Within HSE06, Cu6CoGeS8 (space group F-43m) is found to have a computed band-gap energy of 0.00 eV.